DFT results

| Compound | System | Functional | Remark | Result |
|---|---|---|---|---|
| clean α-Al2O3(0001) | surface O atom (bonded to 3 Al, and to Cl of the adsorbate; 0.1 Å below the adsorbate-free surface's top heavy atom) beside reacted Cl2 (split into Cl (on O) and Cl (on Al)), coverage 0.73 × 10¹⁴ cm⁻² | PBEsol ΔSCF on r2SCAN+rVV10 geometries | its lab check passed, but had no case like this; other products may be lower; less sure, as electrons probably drifted into a level that the hole pulls down | O 1s core-level binding energy (CLBE, from the surface's pre-adsorption vacuum level, aligned to one measured peak) 538.22 eV; O 1s binding energy shift relative to the substrate peak 2.75 eV |
| Si(100)-(2×1), with one H on each dimer atom | O atom (in C5H9O2; bonded to H and C; donating an H bond to O) of reacted acetylacetone (enol) (turned into C5H9O2 (with H from the slab, on Si)), coverage 0.85 per nm² | PBEsol ΔSCF on r2SCAN+rVV10 geometries | other products may be lower | O 1s core-level binding energy (CLBE, from the surface's pre-adsorption vacuum level, aligned to one measured peak) 537.33 eV |
| bare, unpassivated (110) NiAl | O atom (bonded to C and Si, and to Al of the surface) of intact adsorbed SiMe3(OMe), coverage 1.08 × 10¹⁴ cm⁻² | PBEsol ΔSCF on r2SCAN+rVV10 geometries | its lab check passed, but had no case like this; the hole is probably overscreened in this small cell | O 1s core-level binding energy relative to E_F (calibrated against one experimental peak) 533.17 eV |
| amorphous HfO2 with 6.7 OH per nm² | surface O atom (bonded to Hf, and to Mo of the adsorbate; accepting an H bond from O; level with the adsorbate-free surface's top heavy atom) beside reacted MoOCl4 (split into Cl3MoO (on O) and Cl (on Hf)), coverage 0.84 per nm² | PBEsol ΔSCF on r2SCAN+rVV10 geometries | its lab check passed, but had no case like this; one small patch, and a learned potential made the glass; other products may be lower | O 1s core-level binding energy (CLBE, from the surface's pre-adsorption vacuum level, aligned to one measured peak) 535.50 eV; O 1s binding energy shift relative to the substrate peak 0.99 eV |